With DFT (PBE), we obtain for orthorhombic TiTaSi4 (titanium tantalum silicide) [F222] a density of 6.546 g/cc, an average nearest-neighbor distance ⟨d_NN⟩ of 2.550 Å, a lattice constant a of 4.814 Å, a lattice constant b of 8.328 Å, a lattice parameter c of 8.635 Å and a mean distance d_avg of the 10 nearest atoms from the Ta site of 2.706 Å. With MACE-MPA-0 (machine-learned potential), we obtain for rhombohedral Ga2ScAlO6 (gallium scandium aluminum oxide) [R-3] an atomic volume of 10.5 A^3/atom. With MACE-MPA-0 (machine-learned potential), we obtain for tetragonal strontium zirconium oxide an E − E(Pm-3m) of -42.87 meV/atom. Calculations on WMoS3Te [P3m1] with LAK yield a calculated band gap E_g of 0.24 eV. Calculations on orthorhombic Mn-Co-Pd-Ni compound MnCoPdNi [Pmm2] (-1% biaxial strain in the (001) plane) with DFT (PBE) yield an atomic volume of 12.7 A^3/atom. With PBE+D3, we obtain for MgTe [Fm-3m] (started as P3221) a Hill shear modulus of 34.06 GPa, an E_Hill of 83.37 GPa and a ΔE relative to the B1 phase of 2.00 meV/atom. Calculations on orthorhombic Ba3Ti2SnO9 (barium titanium tin oxide) [Amm2] with rigid-ion Morse (force field) (remark: doubtful) yield a lowest zone-centre optic mode frequency (negative when imaginary) of 94.21 cm-1. Calculations on orthorhombic NaLiMg2F6 (sodium lithium magnesium fluoride) [Amm2] (at 10 GPa) with r2SCAN meta-GGA yield a distance from Na to its farthest first-shell neighbor of 2.500 Å and a relative volume change of -10.12 %. With DFT (PBE), we obtain for hexagonal tungsten disulphide (WS2) [P63/mmc] (+3% uniaxial strain along [11-20], other dimensions held) (remark: doubtful: it includes the strain energy of another functional's geometry) an E(ε) − E(0) of -0.919 meV/atom. Calculations on monoclinic sodium hydroxide (+1.5% uniaxial strain along [010]) with DFT (PBEsol) yield an E(ε) − E(0) of 0.552 meV/atom and an axial stress under uniaxial loading (tensile positive) of 1.178 GPa. Calculations on YCuS2O8 [Amm2] with MACE-MPA-0 (machine-learned potential) (remark: doubtful: it relaxed to a cell whose proportions differ from the given one's by over 8%) yield an atomic volume of 15.0 A^3/atom. Calculations on orthorhombic tin tetrahydride (SnH4) [Pban] with vdW-DF-cx yield a calculated direct band gap of 5.355 eV.